Crystal; Symmetry; System; Theory; Remark; Result
anatase TiO₂; I4₁/amd; Fe-for-Ti substitution, charge +1, spin 3/2, about D2d symmetry, nucleus: O with 1 Fe at 1.85 Å and 2 Ti at 1.98 Å, 1.85 Å from the atom with the most spin, mean of 2 alike; r2SCAN on HSE06 geometries; "a lower, rearranged state exists; in a test radical the isotropic part was over 25% off the all-electron value"; "isotropic hyperfine parameter a for ¹⁷O -5.09 MHz; ¹⁷O dipolar hyperfine coupling T (A∥ = a_iso + 2T) -6.75 MHz"
baddeleyite-type HfO₂; -; Cu interstitial, charge 0, spin 1/2, about C1 symmetry, nucleus: O with 4 Hf at 2.09 to 2.30 Å and 1 Cu at 2.20 Å, 2.2 Å from the atom with the most spin; r2SCAN on HSE06 geometries; "this charge is never the stable one; in a test radical the isotropic part was over 25% off the all-electron value"; "isotropic hyperfine parameter a for ¹⁷O -59.1 MHz; ¹⁷O dipolar hyperfine coupling T (A∥ = a_iso + 2T) -10.6 MHz"
InGaZnO₄; P2/m; defect pair of a missing Ga atom and the H interstitial, Ga and Zn ordered in rows, charge -1, spin 1/2, about C1 symmetry, nucleus: O with 1 Ga at 1.89 Å and 1 Zn at 2.00 Å, with the most spin; DD-PBE0 on HSE06 geometries; this charge is never the stable one; "isotropic hyperfine parameter a for ¹⁷O -44.7 MHz; ¹⁷O dipolar hyperfine coupling T (A∥ = a_iso + 2T) -121 MHz; oxygen-17 quadrupole coupling constant (QCC) -13.2 MHz; local spin population from Voronoi analysis 0.799 electrons"
α-quartz SiO2; P3221; Cu on Si's site, charge +1, spin 2, about C2 symmetry, nucleus: O with 1 Si at 1.65 Å and 1 Cu at 1.74 Å, 1.74 Å from the atom with the most spin, mean of 2 alike; HSE06 hybrid DFT; a lower, rearranged state exists; "isotropic hyperfine parameter a for ¹⁷O -14.4 MHz; ¹⁷O dipolar hyperfine coupling T (A∥ = a_iso + 2T) -12.8 MHz; oxygen-17 quadrupole coupling constant (QCC) 5.09 MHz; quadrupole asymmetry parameter 0.48; local spin population from Voronoi analysis 0.476 electrons; net s-electron spin within the atom's projector augmented-wave sphere 0.010 electrons"
corundum (Al₂O₃); -; missing Al atom, charge -2, spin 1/2, about C1 symmetry, nucleus: O with 3 Al at 1.77 to 1.84 Å, 2.7 Å from the atom with the most spin; r2SCAN on HSE06 geometries; in a test radical the isotropic part was over 25% off the all-electron value; "isotropic hyperfine parameter a for ¹⁷O -5.90 MHz; ¹⁷O dipolar hyperfine coupling T (A∥ = a_iso + 2T) -6.21 MHz"
m-ZrO₂; -; Sb-for-Zr substitution, charge 0, spin 1/2, about C1 symmetry, nucleus: O with 3 Zr at 2.15 to 2.27 Å and 1 Sb at 2.28 Å, 2.28 Å from the atom with the most spin; HSE06 hybrid DFT; this charge is never the stable one; "isotropic hyperfine parameter a for ¹⁷O -45.7 MHz; ¹⁷O dipolar hyperfine coupling T (A∥ = a_iso + 2T) -8.99 MHz; oxygen-17 quadrupole coupling constant (QCC) -2.51 MHz; quadrupole asymmetry parameter 0.20; local spin population from Voronoi analysis 0.063 electrons; net s-electron spin within the atom's projector augmented-wave sphere 0.005 electrons"
c-In₂O₃; -; Ga-for-In substitution, charge +1, spin 1/2, on the In site with 6 O at a mean 2.18 Å, about C1 symmetry, nucleus: O with 4 In at 2.12 to 2.32 Å, 2.69 Å from the atom with the most spin; r2SCAN on HSE06 geometries; in a test radical the isotropic part was over 25% off the all-electron value; "isotropic hyperfine parameter a for ¹⁷O -22.8 MHz; ¹⁷O dipolar hyperfine coupling T (A∥ = a_iso + 2T) -27.0 MHz"
HfZrO4; Pc; vacancy of O next to a vacancy of Zr, polar orthorhombic phase, Hf and Zr in alternate (001) planes, charge -3, spin 1/2, on the O site with 1 Hf and 2 Zr at a mean 2.11 Å, about C1 symmetry, nucleus: O with 2 Hf at 2.13 to 2.22 Å and 2 Zr at 2.13 to 2.26 Å, 5.59 Å from the atom with the most spin; r2SCAN on HSE06 geometries; in a test radical the isotropic part was over 25% off the all-electron value; "isotropic hyperfine parameter a for ¹⁷O -14.2 MHz; ¹⁷O dipolar hyperfine coupling T (A∥ = a_iso + 2T) -1.13 MHz"
beta-Ga₂O₃; C2/m; Ni-for-Ga substitution, charge 0, spin 1/2, on the Ga site with 6 O at a mean 2.00 Å, about C1 symmetry, nucleus: O with 3 Ga at 1.85 to 2.03 Å and 1 Ni at 2.12 Å, 2.12 Å from the atom with the most spin; HSE06 hybrid DFT; -; "isotropic hyperfine parameter a for ¹⁷O -48.9 MHz; ¹⁷O dipolar hyperfine coupling T (A∥ = a_iso + 2T) -12.8 MHz; oxygen-17 quadrupole coupling constant (QCC) -2.59 MHz; quadrupole asymmetry parameter 0.47; local spin population from Voronoi analysis 0.071 electrons; net s-electron spin within the atom's projector augmented-wave sphere 0.006 electrons"
wurtzite ZnO; P63mc; Mg on Zn's site next to a vacancy of Zn, charge -1, spin 1/2, about Cs symmetry, nucleus: O with 3 Zn at 2.00 to 2.01 Å, with the most spin; r2SCAN on HSE06 geometries; in a test radical the isotropic part was over 25% off the all-electron value; "isotropic hyperfine parameter a for ¹⁷O -64.8 MHz; ¹⁷O dipolar hyperfine coupling T (A∥ = a_iso + 2T) -77.6 MHz"